SnBi$_{2}$Te$_{4}$ (space group R$\bar{3}$m, rhombohedral) / rev-vdW-DF2 / hole mass (harmonic mean over directions): 0.086 m_e
ScCu3Se3 (space group R-3), +3% biaxial strain in the (0001) plane / LDA / hole mass (harmonic mean over directions): 0.258 m_e
ordered GeS$_{0.25}$Se$_{0.75}$ (space group Pm, monoclinic) / GLLB-SC / hole mass (harmonic mean over directions): 1.251 m_e
ScInY$_{2}$O$_{6}$ (space group R3, rhombohedral) / GGA-PBEsol (remark: doubtful) / hole mass (harmonic mean over directions): 2.474 m_e
GaAl$_{4}$P$_{4}$As (space group R3m, rhombohedral) / r2SCAN+D4 / hole mass (harmonic mean over directions): 0.348 m_e
SnPbSTe (space group R3m, rhombohedral) / mBJ / hole mass (harmonic mean over directions): 0.535 m_e
Sn2Ge2SSe3 (space group Pm), +1.8% shear strain between [010] and [001] / rev-vdW-DF2 / hole mass (harmonic mean over directions): 0.356 m_e / energy relative to the unstrained cell: 0.298 meV/atom / shear stress: 0.217 GPa
La$_{4}$Y$_{2}$O$_{9}$ (space group C2/m, monoclinic), biaxially strained by -2.25% in the (001) plane / GGA-PBEsol / hole mass (harmonic mean over directions): 1.507 m_e / energy relative to the unstrained cell: 12.61 meV/atom / mean in-plane stress, positive in tension: -5.914 GPa
CrSi2 (space group P6422), +2.4% uniaxial strain along [0001], other dimensions held / GGA-PBEsol / hole mass (harmonic mean over directions): 1.105 m_e / energy relative to the unstrained cell: 8.513 meV/atom / uniaxial stress, positive in tension: 9.447 GPa [observed: unstrained CrSi2 (C40, P6222): hole mass 5 m_e (density-of-states, approximate)]
potassium hexabromoselenate (K$_{2}$SeBr$_{6}$) (space group Fm$\bar{3}$m, cubic), uniaxially strained by +1% along [110] / rSCAN (remark: doubtful) / hole mass (harmonic mean over directions): 1.073 m_e
In2GaAlP4 (space group R3m), on the lattice of In2GaAlAs4 / GGA-PBEsol / hole mass (harmonic mean over directions): 0.111 m_e
alpha-germanium selenide, uniaxially strained by +1.5% along [001] / LDA (remark: doubtful: it relaxed to a cell whose proportions differ from the given one's by over 8%) / hole mass (harmonic mean over directions): 0.280 m_e / energy relative to the unstrained cell: 0.260 meV/atom / uniaxial stress, positive in tension: 0.323 GPa